Relaxed structures from a DFT study of the P vacancy at the In core of the 90° Shockley partial in InP (F-43m)

They can include metastable forms and reference structures, such as a clean host or a free molecule. Learned potentials proposed many of the starting structures, and made any amorphous part.

The defect in the dipole's cell (In288P287, charge +2, net moment 1 μB), relaxed in r2SCAN:
575
Lattice="20.4103 -20.5032 0.021 22.9027 20.5032 -0.0398 0 0 16.707" pbc="T T T"
In 23.625 -16.649 0.021
P 16.284 -14.097 0.014
P 23.516 -14.093 0.011
In 18.703 -13.241 0.012
In 25.893 -13.187 0.008
P 11.42 -10.675 0.028
P 18.679 -10.679 0.007
In 21.093 -9.823 0.004
P 21.142 -7.263 0
P 28.307 -7.254 -0.001
In 23.551 -6.394 -0.002
In 30.708 -6.423 0.021
In 8.991 -6.34 0.026
P 30.787 -3.858 0.007
P 37.704 -3.927 0.001
P 8.942 -3.716 0.033
In 3.983 -2.976 0.017
P 19.299 -0.448 0.004
In 1.132 0.434 0.005
P 36.882 2.933 -0.003
P 22.047 2.989 -0.013
In 17.306 3.849 -0.013
In 39.297 3.847 -0.023
In 24.471 3.869 -0.015
P 17.408 6.4 -0.003
P 24.594 6.426 -0.007
P 31.88 6.357 0.041
In 34.306 7.239 -0.003
In 19.804 7.26 -0.009
In 27.017 7.275 0.001
P 12.657 9.809 -0.018
P 19.834 9.815 0.001
P 27.066 9.843 -0.004
In 15.053 10.638 0.029
In 22.231 10.685 -0.009
In 29.487 10.703 0.012
P 22.192 13.246 -0.013
P 29.477 13.285 -0.008
In 17.402 14.029 -0.004
In 24.595 14.103 -0.017
P 24.477 16.662 -0.032
In 19.65 17.494 -0.028
P 3.568 -0.439 0.072
In 14.241 0.517 0.094
In 31.862 3.776 0.114
P 15.015 13.183 0.086
In 8.657 0.52 0.183
In 33.191 -3.085 0.289
P 33.939 -0.614 0.904
In 11.493 0.484 1.142
P 36.012 -0.63 1.745
P 30.047 -0.495 2.003
P 15.675 -0.409 2.045
In 25.366 0.448 1.987
In 40.866 0.446 2.044
P 11.407 2.988 1.964
In 6.758 3.916 2.041
In 13.754 3.921 2.018
In 9.066 7.303 2.032
P 17.633 -17.51 2.095
In 20.041 -16.648 2.102
P 19.917 -14.095 2.098
P 27.088 -14.046 2.083
In 15.031 -13.279 2.103
In 22.319 -13.236 2.096
P 15.041 -10.697 2.099
P 22.289 -10.681 2.09
P 29.452 -10.665 2.078
In 31.864 -9.888 2.084
In 10.212 -9.786 2.12
In 17.468 -9.834 2.098
In 24.686 -9.812 2.092
P 31.85 -7.353 2.09
P 17.525 -7.265 2.099
P 24.724 -7.259 2.085
P 10.236 -7.189 2.115
In 12.694 -6.391 2.081
In 19.953 -6.408 2.09
In 27.124 -6.415 2.084
P 27.229 -3.858 2.073
P 5.254 -3.81 2.11
P 12.811 -3.793 2.068
P 20.101 -3.848 2.092
In 36.521 -3.142 2.103
In 22.525 -2.968 2.076
In 29.626 -3.036 2.092
In 15.317 -2.936 2.063
P 22.918 -0.426 2.051
In 4.807 0.446 2.123
In 18.112 0.425 2.077
P 4.404 2.986 2.086
P 18.454 2.968 2.074
P 25.691 2.994 2.059
In 35.544 3.712 2.083
In 20.861 3.846 2.073
In 28.151 3.823 2.071
P 35.508 6.311 2.073
P 20.984 6.402 2.081
P 28.234 6.392 2.082
P 13.827 6.454 2.069
In 30.67 7.231 2.133
In 16.233 7.254 2.084
In 23.389 7.276 2.081
P 16.244 9.799 2.11
P 23.435 9.837 2.081
P 30.702 9.817 2.1
In 18.635 10.657 2.09
In 25.846 10.696 2.083
P 18.592 13.21 2.093
P 25.825 13.261 2.074
In 20.978 14.084 2.077
In 28.238 14.129 2.086
P 20.852 16.641 2.06
In 23.238 17.511 2.053
P 22.869 20.059 2.05
In 34.232 -6.535 2.221
In 7.663 -2.89 2.178
P 7.285 -0.353 2.199
P 33.031 2.883 2.251
P 34.172 -3.999 2.411
In 32.351 0.414 2.649
P 12.016 -0.37 3.719
In 28.822 0.428 4.035
In 37.094 0.424 3.995
In 11.565 -2.866 4.137
P 26.433 -0.436 4.123
P 39.579 -0.44 4.06
In 14.49 0.431 4.13
In 21.725 0.436 4.149
P 14.872 2.977 4.107
In 39.292 3.832 4.135
In 10.298 3.934 4.067
In 24.479 3.852 4.147
P 10.261 6.47 4.111
P 24.457 16.649 4.144
In 19.648 17.523 4.135
P 21.237 -17.52 4.189
In 23.628 -16.649 4.191
P 16.279 -14.111 4.185
P 23.509 -14.099 4.186
In 18.698 -13.251 4.184
In 25.896 -13.233 4.181
P 11.421 -10.691 4.2
P 18.681 -10.691 4.181
P 25.856 -10.687 4.178
In 28.253 -9.861 4.171
In 13.842 -9.807 4.189
In 21.093 -9.831 4.178
P 21.145 -7.273 4.173
P 28.253 -7.323 4.174
P 13.886 -7.221 4.19
In 30.666 -6.587 4.185
In 16.33 -6.377 4.183
In 23.549 -6.399 4.17
In 9.021 -6.282 4.21
P 30.645 -4.065 4.164
P 37.713 -3.905 4.204
P 16.44 -3.81 4.193
P 23.688 -3.844 4.162
P 9.045 -3.673 4.218
In 3.955 -2.99 4.188
In 18.906 -2.972 4.175
In 26.093 -2.983 4.158
P 3.577 -0.444 4.175
P 19.27 -0.429 4.181
In 1.157 0.435 4.158
P 29.347 2.947 4.181
P 22.053 2.983 4.153
P 36.853 2.967 4.152
P 7.9 3.124 4.165
In 17.279 3.828 4.156
P 31.874 6.346 4.245
P 17.391 6.384 4.174
P 24.599 6.415 4.16
In 19.791 7.246 4.169
In 34.307 7.221 4.168
In 12.655 7.293 4.156
In 27.021 7.272 4.166
P 12.644 9.828 4.168
P 19.826 9.802 4.174
P 27.072 9.842 4.167
In 15.055 10.615 4.206
In 22.222 10.675 4.17
In 29.493 10.713 4.181
P 22.183 13.234 4.164
P 29.503 13.297 4.167
In 17.401 14.043 4.186
In 24.584 14.092 4.159
In 31.844 3.766 4.334
P 15.032 13.153 4.262
In 8.217 0.613 4.357
In 32.931 -3.122 4.49
P 32.252 -0.633 5.129
In 10.907 0.615 5.777
P 30.17 -0.628 5.947
P 36.135 -0.502 6.143
P 20.108 -3.85 6.25
In 29.587 -3.123 6.238
P 22.912 -0.431 6.231
In 40.829 0.43 6.151
In 25.329 0.461 6.231
P 18.454 2.974 6.243
P 25.67 3.004 6.245
P 11.412 3.068 6.186
In 20.868 3.839 6.24
In 13.824 3.88 6.222
In 28.114 3.85 6.241
P 13.826 6.426 6.235
In 9.073 7.277 6.216
In 23.393 7.264 6.249
P 25.805 13.239 6.247
In 20.978 14.093 6.249
In 28.217 14.092 6.25
P 20.846 16.652 6.227
In 23.233 17.519 6.229
P 22.866 20.07 6.196
P 17.606 -17.522 6.267
In 20.02 -16.661 6.272
P 19.904 -14.105 6.275
P 27.087 -14.056 6.278
In 15.075 -13.241 6.278
In 22.308 -13.245 6.274
P 15.062 -10.674 6.271
P 22.28 -10.689 6.27
P 29.457 -10.682 6.257
In 31.859 -9.872 6.283
In 10.216 -9.791 6.289
In 17.485 -9.822 6.268
In 24.676 -9.82 6.262
P 17.538 -7.261 6.258
P 24.71 -7.269 6.263
P 31.851 -7.334 6.296
P 10.232 -7.199 6.29
In 19.962 -6.406 6.26
In 27.113 -6.442 6.263
In 12.665 -6.314 6.271
P 5.207 -3.851 6.273
P 27.193 -3.89 6.259
P 12.732 -3.719 6.267
In 36.517 -3.051 6.277
In 7.62 -2.966 6.287
In 22.53 -2.972 6.251
In 15.239 -2.913 6.289
P 15.555 -0.364 6.321
In 4.651 0.442 6.291
In 18.048 0.435 6.262
P 4.392 2.99 6.264
In 35.639 3.835 6.283
In 6.755 3.907 6.284
P 20.987 6.398 6.253
P 28.223 6.41 6.261
P 35.557 6.397 6.259
In 16.228 7.252 6.266
In 30.656 7.253 6.309
P 16.242 9.798 6.294
P 23.43 9.825 6.255
P 30.698 9.829 6.275
In 18.637 10.649 6.263
In 25.841 10.676 6.255
P 18.6 13.2 6.265
In 34.244 -6.527 6.365
P 7.05 -0.451 6.354
P 33.217 2.936 6.434
P 34.198 -3.984 6.485
In 33.85 0.461 6.823
P 10.532 -0.48 8.063
In 29.112 0.437 8.188
In 37.376 0.4 8.178
P 25.876 -10.644 8.35
In 28.281 -9.813 8.34
P 13.898 -7.238 8.328
In 16.338 -6.399 8.344
P 16.479 -3.84 8.328
P 23.694 -3.83 8.343
In 11.281 -2.955 8.275
In 18.928 -2.982 8.337
In 26.101 -2.953 8.338
P 39.77 -0.452 8.294
P 19.322 -0.445 8.295
P 26.618 -0.423 8.25
In 21.737 0.444 8.305
P 22.053 2.99 8.331
P 29.379 2.978 8.309
P 14.995 3.121 8.331
In 39.299 3.843 8.333
In 10.286 3.918 8.309
In 17.377 3.912 8.342
In 24.474 3.864 8.334
P 24.59 6.419 8.344
P 10.258 6.454 8.305
In 12.659 7.267 8.326
In 19.832 7.287 8.345
P 12.652 9.802 8.337
P 27.049 9.822 8.35
In 22.238 10.694 8.344
P 29.439 13.235 8.346
P 22.188 13.251 8.34
In 24.59 14.101 8.337
P 24.461 16.658 8.321
In 19.653 17.494 8.327
P 21.223 -17.523 8.361
In 23.611 -16.649 8.367
P 16.285 -14.101 8.371
P 23.513 -14.094 8.361
In 18.704 -13.243 8.368
In 25.89 -13.189 8.35
P 11.418 -10.68 8.383
P 18.68 -10.681 8.362
In 13.843 -9.814 8.357
In 21.093 -9.822 8.359
P 21.142 -7.261 8.354
P 28.309 -7.26 8.351
In 8.949 -6.398 8.38
In 23.55 -6.391 8.351
In 30.709 -6.426 8.373
P 30.788 -3.861 8.361
P 37.706 -3.927 8.355
P 8.86 -3.837 8.385
In 3.965 -2.99 8.368
P 3.559 -0.446 8.407
In 1.123 0.428 8.353
In 8.178 0.45 8.444
P 36.883 2.932 8.352
P 7.929 3.004 8.352
P 31.878 6.354 8.395
P 17.438 6.45 8.352
In 34.304 7.237 8.352
In 27.012 7.259 8.353
P 19.842 9.836 8.355
In 15.049 10.635 8.383
In 29.468 10.669 8.365
P 15.014 13.181 8.44
In 17.402 14.029 8.35
In 14.576 0.61 8.503
In 31.86 3.774 8.467
In 33.193 -3.087 8.643
P 33.94 -0.615 9.259
In 12.091 0.604 9.748
P 36.013 -0.63 10.1
P 12.763 -3.743 10.292
In 25.364 0.45 10.338
P 27.078 -14.044 10.427
P 15.041 -10.693 10.45
P 22.29 -10.683 10.444
P 29.451 -10.666 10.429
In 31.863 -9.888 10.438
In 17.468 -9.829 10.449
In 24.686 -9.81 10.44
P 31.85 -7.353 10.444
P 17.522 -7.26 10.444
P 24.723 -7.257 10.437
In 19.949 -6.402 10.441
In 27.123 -6.413 10.432
In 12.676 -6.325 10.384
P 27.227 -3.855 10.424
P 20.098 -3.84 10.436
In 22.523 -2.961 10.426
In 29.625 -3.035 10.444
In 15.29 -2.934 10.401
P 30.041 -0.493 10.356
P 15.915 -0.445 10.42
P 22.914 -0.418 10.397
In 18.288 0.431 10.434
In 40.885 0.444 10.407
P 4.381 2.979 10.432
P 11.416 3.024 10.39
P 18.5 2.986 10.427
P 25.691 2.996 10.413
In 35.545 3.713 10.438
In 28.151 3.822 10.425
In 6.727 3.921 10.402
In 20.895 3.859 10.43
In 13.778 3.951 10.397
P 35.507 6.312 10.428
P 21.001 6.414 10.434
P 28.235 6.39 10.436
P 13.84 6.48 10.43
In 9.057 7.301 10.377
In 16.248 7.272 10.442
In 23.402 7.281 10.436
P 23.436 9.84 10.436
In 18.642 10.668 10.446
In 25.846 10.693 10.437
P 18.596 13.219 10.449
P 25.813 13.255 10.43
In 20.983 14.09 10.433
In 28.226 14.113 10.435
P 20.857 16.647 10.417
In 23.243 17.515 10.415
P 22.899 20.067 10.426
P 17.637 -17.512 10.451
In 20.045 -16.652 10.459
P 19.919 -14.098 10.453
In 15.031 -13.276 10.457
In 22.322 -13.239 10.452
In 10.213 -9.784 10.475
P 10.236 -7.193 10.464
P 5.221 -3.828 10.47
In 36.523 -3.143 10.458
In 7.636 -2.945 10.494
In 4.75 0.436 10.492
In 30.67 7.229 10.488
P 16.249 9.814 10.466
P 30.703 9.813 10.454
In 34.233 -6.536 10.576
P 7.195 -0.406 10.61
P 33.03 2.884 10.606
P 34.173 -3.999 10.766
In 32.348 0.415 11.001
P 12.413 -0.488 12.102
In 37.098 0.426 12.348
In 11.602 -2.914 12.421
P 39.584 -0.437 12.415
In 28.817 0.429 12.39
P 21.24 -17.523 12.548
P 16.281 -14.108 12.538
P 23.511 -14.105 12.541
In 18.701 -13.249 12.537
In 25.894 -13.229 12.532
P 18.681 -10.688 12.532
P 25.855 -10.683 12.528
In 28.249 -9.852 12.518
In 13.839 -9.79 12.531
In 21.094 -9.828 12.531
P 21.142 -7.269 12.525
P 28.252 -7.315 12.524
P 13.878 -7.199 12.499
In 30.666 -6.584 12.538
In 16.329 -6.376 12.531
In 23.547 -6.396 12.523
In 9.03 -6.261 12.548
P 30.644 -4.062 12.517
P 16.446 -3.811 12.524
P 23.684 -3.839 12.514
In 18.913 -2.964 12.521
In 26.091 -2.98 12.511
P 26.425 -0.432 12.479
In 1.195 0.435 12.546
In 14.775 0.419 12.506
In 21.771 0.441 12.525
P 29.346 2.949 12.537
P 14.919 2.984 12.463
P 22.069 2.991 12.518
P 36.856 2.969 12.506
P 7.857 3.142 12.515
In 17.312 3.843 12.505
In 39.297 3.835 12.489
In 24.491 3.859 12.507
In 10.247 3.999 12.473
P 17.409 6.396 12.527
P 24.607 6.421 12.519
P 10.257 6.519 12.475
In 34.307 7.226 12.523
In 12.665 7.307 12.516
In 19.806 7.257 12.522
In 27.028 7.279 12.521
P 12.646 9.84 12.525
P 19.834 9.811 12.529
P 27.079 9.85 12.521
In 22.23 10.683 12.525
In 29.5 10.723 12.532
P 22.19 13.242 12.521
P 29.513 13.31 12.517
In 17.404 14.046 12.543
In 24.591 14.1 12.518
P 24.466 16.658 12.507
In 19.651 17.526 12.493
In 23.632 -16.657 12.556
P 11.422 -10.685 12.557
P 37.716 -3.901 12.56
P 9.06 -3.643 12.553
In 3.965 -2.978 12.557
P 3.63 -0.427 12.608
P 19.333 -0.429 12.581
P 31.875 6.349 12.601
In 15.059 10.622 12.563
P 15.035 13.158 12.618
In 8.193 0.614 12.732
In 31.843 3.768 12.689
In 32.93 -3.12 12.843
P 32.248 -0.631 13.481
In 10.827 0.816 13.482
P 30.168 -0.627 14.3
P 36.131 -0.501 14.492
In 40.833 0.434 14.507
P 17.611 -17.518 14.622
In 20.027 -16.66 14.631
P 19.907 -14.103 14.629
P 27.083 -14.033 14.635
In 15.075 -13.233 14.628
In 22.313 -13.246 14.629
P 15.059 -10.663 14.616
P 22.281 -10.688 14.623
P 29.452 -10.649 14.61
In 31.861 -9.861 14.639
In 10.218 -9.779 14.644
In 17.486 -9.821 14.62
In 24.677 -9.82 14.617
P 17.536 -7.259 14.61
P 24.709 -7.268 14.615
P 31.851 -7.325 14.65
P 10.241 -7.177 14.638
In 12.691 -6.35 14.608
In 19.961 -6.404 14.614
In 27.111 -6.441 14.616
P 27.191 -3.889 14.611
P 5.257 -3.815 14.634
P 20.107 -3.847 14.603
P 12.787 -3.728 14.583
In 29.585 -3.122 14.591
In 22.531 -2.972 14.607
In 36.516 -3.048 14.631
In 7.659 -2.871 14.618
In 15.304 -2.91 14.636
P 22.92 -0.43 14.62
In 25.335 0.463 14.6
P 4.399 2.984 14.629
P 11.416 3.043 14.554
P 18.457 2.975 14.605
P 25.674 3.007 14.607
In 20.87 3.844 14.601
In 35.64 3.838 14.636
In 6.745 3.932 14.638
In 13.813 3.869 14.562
In 28.117 3.855 14.599
P 13.834 6.418 14.585
P 20.991 6.402 14.61
P 28.226 6.417 14.618
P 35.558 6.399 14.612
In 16.232 7.248 14.617
In 9.058 7.319 14.573
In 23.398 7.272 14.606
P 16.245 9.795 14.648
P 23.44 9.834 14.611
P 30.702 9.842 14.629
In 18.639 10.648 14.618
In 25.852 10.692 14.609
P 18.602 13.2 14.621
P 25.828 13.258 14.603
In 20.981 14.094 14.605
In 28.241 14.125 14.599
P 20.849 16.653 14.584
In 23.237 17.522 14.59
P 22.869 20.071 14.56
In 34.245 -6.522 14.72
In 4.777 0.441 14.732
In 18.09 0.435 14.659
In 30.659 7.262 14.665
P 34.197 -3.98 14.839
P 15.611 -0.374 14.755
P 33.218 2.939 14.787
P 7.218 -0.363 14.876
In 33.847 0.462 15.175
In 29.118 0.437 16.544
In 37.369 0.401 16.526
P 39.76 -0.453 16.639
P 26.627 -0.427 16.612
In 10.25 3.978 16.649
P 10.265 6.501 16.646
P 21.232 -17.518 16.72
P 25.876 -10.641 16.708
In 13.848 -9.819 16.711
In 28.278 -9.805 16.702
P 13.901 -7.239 16.693
In 16.347 -6.408 16.706
P 16.491 -3.85 16.696
P 23.695 -3.834 16.698
In 11.456 -3.296 16.699
In 18.939 -2.989 16.699
In 26.102 -2.956 16.694
In 21.72 0.443 16.689
P 7.926 3.016 16.692
P 14.915 3.011 16.671
P 29.382 2.978 16.664
In 12.674 7.276 16.672
